Q: What does PBEsol+D3(BJ) give for Rb3Au3Sb2 (R-3m) (-2.25% uniaxial strain along [0001], other dimensions held)?
A: The mean electron mass is 0.14 electron masses.

Q: What does DFT (PBE) give for YScInN<sub>3</sub> (#156)?
A: The mean electron mass is 0.48 electron masses.

Task: estimate the GLLB-SC result for YAl2N3 (Cm).
Answer: mean electron mass 0.30 electron masses

Task: estimate the r2SCAN+SOC result for alpha-PbO (P4/nmm).
Answer: mean electron mass 0.33 electron masses

Task: estimate the mBJ result for BaNCTeCl (#11) (+1.2% biaxial strain parallel to (100)).
Answer: mean electron mass 2.07 electron masses

Task: estimate the DFT (PBEsol) result for ordered Hg<sub>0.25</sub>Zn<sub>0.75</sub>S (#156) ([1-100], [11-20] shear strain component = +1.12%).
Answer: mean electron mass 0.12 electron masses

Q: What does DFT-LDA give for YSc<sub>4</sub>InN<sub>6</sub> (#8) (-4.5% strain along [010], no Poisson relaxation)?
A: The mean electron mass is 0.24 electron masses.

Q: What does DFT-LDA give for Bi2Te3 (R-3m) (-1.5% biaxial strain in the (0001) plane) (remark: doubtful: the gap is so narrow that the bands may be inverted)?
A: The mean electron mass is 0.08 electron masses.
As measured, unstrained Bi2Te3 (tetradymite, R-3m) has an electron mass of 0.58 m_e (density-of-states).